{"formula": "(101) surface of α-cristobalite SiO₂ with 4.9 Q³ silanols per nm²", "case": "reaction O-Sc(C5H5)2* + H2O → O-Sc(C5H5)(OH)* + CpH (co-reactant's ligand exchange; following O-H* + ScCp3 → O-Sc(C5H5)2* + CpH; the grafted Sc is bonded to one O and one OH of the surface), 1.63 nm² cell", "xc": "HSE06-D3(BJ)//r²SCAN+rVV10 with a ωB97M-V cluster correction", "remark": "r2SCAN+rVV10 missed its lab check on barriers; the path ends above the lowest product, and the step's own rise may be far lower", "effective barrier with desorption included (largest climb from any state to a later one along the reaction path) [eV]": 1.44}
{"formula": "amorphous Ta2O5 with 4.7 OH per nm²", "case": "etch step *Ta + *OH + HF(g) + H2O(g) → *Ta-F + H2O(g) + H2O(g) (HF turning OH into H2O, with H2O as the proton's relay), at a site with one Ta that starts bonded to O at 1.88, O at 1.89, O at 1.90, O at 1.91 and O at 2.05 Å, 1.27 nm² cell", "xc": "r²SCAN+rVV10", "remark": "not checked against measurements; a better way to the gas may need less; one patch of a glass that a learned potential made; the saddle may be that of another motion; the surface is metastable, as it has a lower form", "effective barrier (largest energy rise from an earlier to a later state along the pathway, including desorption) [eV]": 1.64}
{"formula": "O in-diffusion at the Si-terminated (021) surface of C49-TiSi₂", "case": "axes a < c < b, 1.2 O atoms/nm², from its most stable site on the surface to that up to 2.37 Å deep", "xc": "rev-vdW-DF2", "remark": "not checked against measurements; the real surface would probably be partly covered by its own adatoms; the saddle leads to a state with a displaced host atom", "overall energy barrier without zero-point correction [eV]": 2.68, "ZPE(TS) − ZPE(IS) [eV]": -0.01, "rate prefactor ν at 300 °C [s⁻¹]": 5.3e+12}
{"formula": "Ru(10-10) with 4.4 F per nm² on its terrace", "case": "etch step *RuO3 + *F → RuO3F(g) (the Ru is an adatom, and takes F from the terrace), 0.92 nm² cell", "xc": "rev-vdW-DF2//r²SCAN+rVV10", "remark": "not checked against measurements; its electronic state is in doubt; r2SCAN+rVV10's magnetism here may be an artefact; the open-shell product is less sure; the saddle may be that of another motion", "overall activation energy with desorption included, taken as the largest climb from any state to a later one [eV]": 6.39}